Formula  Symmetry  System  Method  Remark  Result
reaction Rh(cyclo[CCH2CH2CHCHCH2CH2CH])(Cp)* → Rh(Cp)* + cyclo[CCH2CH2CHCHCH2CH2CH]* on Rh(100)  -  -  optB88-vdW//rev-vdW-DF2  this method puts whole depositions too far uphill; an adsorbate's ring lies on the surface, and has nearly left its metal  reaction energy with each species adsorbed separately -0.04 eV
4H-SiC  P6_3mc, #186  Sc-for-Si substitution paired with a Be-for-Si substitution, 4H polytype, charge -2, spin 1/2, on the hexagonal site of Si and the quasi-cubic site of Si, about Cs symmetry, nucleus: Si with 4 C at 1.86 to 1.89 Å, 4.5 Å from the atom with the most spin, mean of 2 alike  hybrid DFT (HSE06)  the isotropic part lacks core polarization  A_iso(²⁹Si) -8.33 MHz; ²⁹Si anisotropic hyperfine parameter b (with A∥ = a + 2b) -1.75 MHz
cubic Y2O3  Ia-3  Hf on Y's site next to interstitial O, charge 0, spin 1/2, on the Y site with 6 O at a mean 2.28 Å, about C1 symmetry, nucleus: Hf with 7 O at 2.11 to 2.23 Å, part of the defect, 2.11 Å from the atom with the most spin  r2SCAN on HSE06 geometries  this charge is never the stable one  atomic spin population (Voronoi partitioning) -0.014 electrons
bixbyite In2O3  Ia-3  Tc on In's site, charge +2, spin 1, on the In site with 6 O at a mean 2.19 Å, about C2 symmetry, nucleus: Tc with 6 O at 1.90 to 2.13 Å, part of the defect and with the most spin  DD-PBE0 on HSE06 geometries  -  atomic spin population (Voronoi partitioning) 1.561 electrons
a Si dangling bond (backed by two Si and one Ge) near the interface of SiO2 on Si0.75Ge0.25(110) strained to Si  -  0.8 Å into the Si0.75Ge0.25 from interface 2, total charge 0, reaction: Si• + H2O → Si-OH + H  DFT (r2SCAN)  one path at one site in one model; the bonds that change differ from those named; the released atom ends up bonded, not free; only H's modes are counted; not checked against measurements  ZPE correction to the forward barrier (H) -0.187 eV; zero-point energy of the transition state minus that of the reactant state, with deuterium -0.132 eV; zero-point vibrational energy correction to the reverse activation barrier, ordinary hydrogen (¹H) -0.067 eV; ΔZPE‡_rev (D) -0.047 eV; ΔZPE of reaction for H -0.120 eV; ZPE correction to the reaction energy (D) -0.085 eV
Si(100)-(2×1):H with one H bonded to each Si of every dimer  -  band of the rock of CH3 bonded to C (mixed with the bend of CH bonded to two C and Hf; the higher in wavenumber of 2 such; 2 modes per cell) at the reacting site after the step Si-H* + Hf(MeCp)2Me(OMe) → Si-Hf(MeCp)2(OMe)* + CH4, 1.2 nm² cell  rev-vdW-DF2  not checked against measurements; the product may have lower forms  infrared intensity per cell for polarization perpendicular to the surface 4.5 km/mol
ZrO2(-111) (monoclinic, clean surface)  -  C atom (bonded to 2 H, N and C, and to Zr of the surface) of intact adsorbed Zr(NEtMe)4, coverage 0.75 per nm²  PBEsol ΔSCF on r2SCAN+rVV10 geometries  its lab check passed, but had no case like this  C 1s binding energy (referenced to the vacuum level of the adsorbate-free surface, calibrated to one measured line) 290.69 eV
the aqueous equilibrium [Y(H2PO4)(H2O)7]²⁺ + H2PO4⁻ ⇌ [Y(H2PO4)2(H2O)6]⁺ + H2O  -  ligand, in any protonation state: phosphate  r2SCAN-D4/SMD//B3LYP-D4 with 12 explicit outer waters  the same calculation in ωB97M-V/SMD missed its lab check; the method's mean absolute error on like measurements is 2.9 log units  log10 K_assoc at T = 25 °C 2.1